Calculated properties

crystal  case  method  remark  EB(Cu 2p3/2) (EF = 0, calibrated to one experimental line) [eV]  Cu 2p3/2 BE shift from the substrate signal [eV]
bare Cu(111) slab  surface Cu atom (bonded to 9 Cu, and to Cl of the adsorbate; level with the adsorbate-free surface's top heavy atom; one of 10 alike) beside reacted SnCl4 (split into Cl2Sn (on Cu) and 2 × Cl (on Cu)), surface coverage 1.14 nm⁻²  PBEsol ΔSCF on r2SCAN+rVV10 geometries  its lab check passed, but had no case like this; other products may be lower  932.62  -0.19